Calculated properties

We ran DFT-r2SCAN on Sc2AsTe (R-3m) and found that its ρ_calc is 5.29 g cm⁻³, its energy relative to competing phases is 38 meV per atom, its E_coh is 4.81 eV per atom and its electronic density of states at the Fermi level N(EF) is 0.47 per eV per atom.
When Au3Si (R-3m) (NSP calculation) is calculated with DFT-r2SCAN, the ρ_calc is 11.58 g cm⁻³, the E_coh is 3.63 eV per atom and the electronic density of states at the Fermi level N(EF) is 0.346 per eV per atom.
We ran DFT-r2SCAN on Ba3Ru2O9 (R-3c) and found that its ρ_calc is 6.26 g cm⁻³, its energy relative to competing phases is -18 meV per atom, its E_coh is 5.20 eV per atom and its electronic density of states at the Fermi level N(EF) is 0.48 per eV per atom.
When ordered Hf0.5Zr0.5Mo2 (F-43m) is calculated with DFT-r2SCAN, the ρ_calc is 9.99 g cm⁻³, the energy relative to competing phases is 1 meV per atom and the electronic density of states at the Fermi level N(EF) is 0.49 per eV per atom.
We ran DFT-r2SCAN on B2 MnZn and found that its ρ_calc is 7.07 g cm⁻³, its energy relative to competing phases is -10 meV per atom, its E_coh is 2.46 eV per atom and its electronic density of states at the Fermi level N(EF) is 0.37 per eV per atom.
When Pb2Tm6MnS14 (P3) is calculated with DFT-r2SCAN, the ρ_calc is 6.43 g cm⁻³ and the energy relative to competing phases is 159 meV per atom.
When Ca2PdGe3 (P6/mmm) is calculated with DFT-r2SCAN, the ρ_calc is 5.12 g cm⁻³, the energy relative to competing phases is -39 meV per atom, the E_coh is 4.06 eV per atom and the electronic density of states at the Fermi level N(EF) is 0.21 per eV per atom.
When KCu4MgV3O13 (P2_1/m) is calculated with r2SCAN+U, the ρ_calc is 4.25 g cm⁻³ and the energy relative to competing phases is 3 meV per atom.